Calculated properties

Q: What does r2SCAN+rVV10 give for Cs$_2$EuNb$_6$Br$_{18}$ (R$\bar{3}$)?
A: The mean Bader charge (Cs) is 0.86 e, the mean Bader charge (Eu) is 1.62 e, the mean Bader charge (Nb) is 1.23 e and the mean Bader charge (Br) is -0.59 e.

Task: estimate the r2SCAN+U result for KPb2UBr8 (P2/m).
Answer: mean Bader charge (K) 0.85 e, mean Bader charge (Pb) 1.24 e, mean Bader charge (U) 2.04 e and mean Bader charge (Br) -0.67 e

Task: estimate the r2SCAN+rVV10 result for InGa$_2$Te$_4$ (I$\bar{4}$2m).
Answer: mean Bader charge (In) 0.79 e, mean Bader charge (Ga) 0.58 e and mean Bader charge (Te) -0.48 e

Task: estimate the r2SCAN result for HfRuPtZn (F$\bar{4}$3m).
Answer: mean Bader charge (Hf) 1.77 e, mean Bader charge (Ru) -0.74 e, mean Bader charge (Pt) -1.41 e and mean Bader charge (Zn) 0.38 e

Q: What does r2SCAN give for La$_2$Ir$_4$AlGe$_3$ (P$\bar{4}$m2)?
A: The mean Bader charge (La) is 1.63 e, the mean Bader charge (Ir) is -1.45 e, the mean Bader charge (Al) is 1.88 e and the mean Bader charge (Ge) is 0.22 e.

Q: What does r2SCAN give for CoSn8 (P-62m)?
A: The mean Bader charge (Co) is -0.50 e and the mean Bader charge (Sn) is 0.06 e.

Q: What does r2SCAN give for SrPtAuGa$_2$ (P4/nmm)?
A: The mean Bader charge (Sr) is 1.45 e, the mean Bader charge (Pt) is -1.43 e, the mean Bader charge (Au) is -0.86 e and the mean Bader charge (Ga) is 0.42 e.

Task: estimate the r2SCAN+U result for Ba$_2$MnPuO$_6$ (Fm$\bar{3}$m).
Answer: mean Bader charge (Ba) 1.57 e, mean Bader charge (Mn) 1.99 e, mean Bader charge (Pu) 2.38 e and mean Bader charge (O) -1.25 e

Task: estimate the r2SCAN+rVV10 result for CuAl5Po8 (C2).
Answer: mean Bader charge (Cu) 0.12 e, mean Bader charge (Al) 1.72 e and mean Bader charge (Po) -1.09 e

Q: What does r2SCAN give for Ta$_2$O$_3$(SO$_3$)$_2$ (P2$_1$/c)?
A: The mean Bader charge (Ta) is 3.09 e, the mean Bader charge (S) is 2.70 e and the mean Bader charge (O) is -1.29 e.

Q: What does r2SCAN give for Co2NiSb6 (P-31m)?
A: The mean Bader charge (Co) is -0.34 e, the mean Bader charge (Ni) is -0.25 e and the mean Bader charge (Sb) is 0.16 e.

Q: What does r2SCAN give for HfPd$_6$Te (P4/mmm)?
A: The mean Bader charge (Hf) is 1.87 e, the mean Bader charge (Pd) is -0.34 e and the mean Bader charge (Te) is 0.17 e.

Task: estimate the r2SCAN result for ordered Cd$_{0.5}$Zn$_{0.5}$O (R3m).
Answer: mean Bader charge (Cd) 1.18 e, mean Bader charge (Zn) 1.28 e and mean Bader charge (O) -1.23 e

Task: estimate the r2SCAN result for In$_5$GaS$_7$ (P2$_1$/m).
Answer: mean Bader charge (In) 1.25 e, mean Bader charge (Ga) 0.68 e and mean Bader charge (S) -0.99 e

Q: What does r2SCAN give for Hf2Cr4Si5 (Ibam)?
A: The mean Bader charge (Hf) is 1.44 e, the mean Bader charge (Cr) is 0.47 e and the mean Bader charge (Si) is -0.95 e.

Q: What does r2SCAN give for Sc4Mg5Co2 (P2/m)?
A: The mean Bader charge (Sc) is 1.24 e, the mean Bader charge (Mg) is 0.15 e and the mean Bader charge (Co) is -2.86 e.

Task: estimate the r2SCAN result for FeCoPt2 (P4/mmm).
Answer: mean Bader charge (Fe) 0.87 e, mean Bader charge (Co) 0.51 e and mean Bader charge (Pt) -0.69 e

Task: estimate the r2SCAN result for Lu5NiPb3 (P63/mcm).
Answer: mean Bader charge (Lu) 1.45 e, mean Bader charge (Ni) -1.67 e and mean Bader charge (Pb) -1.87 e

Q: What does r2SCAN+U+rVV10 give for MnAl$_2$I$_8$ (C2/m)?
A: The mean Bader charge (Mn) is 1.22 e, the mean Bader charge (Al) is 2.19 e and the mean Bader charge (I) is -0.70 e.

Task: estimate the r2SCAN result for La$_2$Au$_4$Ge$_3$Sb (P$\bar{4}$m2).
Answer: mean Bader charge (La) 1.66 e, mean Bader charge (Au) -0.88 e, mean Bader charge (Ge) 0.04 e and mean Bader charge (Sb) 0.08 e

Task: estimate the r2SCAN+rVV10 result for Pd$_3$VTe$_8$ (C2/m).
Answer: mean Bader charge (Pd) -0.15 e, mean Bader charge (V) 1.10 e and mean Bader charge (Te) -0.08 e

Task: estimate the r2SCAN+rVV10 result for NaTl2PS4 (I-42m).
Answer: mean Bader charge (Na) 0.86 e, mean Bader charge (Tl) 0.61 e, mean Bader charge (P) 1.48 e and mean Bader charge (S) -0.89 e

Q: What does r2SCAN+rVV10 give for SOBr2 (Pca21)?
A: The mean Bader charge (S) is 1.52 e, the mean Bader charge (Br) is -0.14 e and the mean Bader charge (O) is -1.23 e.

Q: What does r2SCAN+rVV10 give for SrCeAsP (R3m)?
A: The mean Bader charge (Sr) is 1.43 e, the mean Bader charge (Ce) is 1.70 e, the mean Bader charge (As) is -1.52 e and the mean Bader charge (P) is -1.60 e.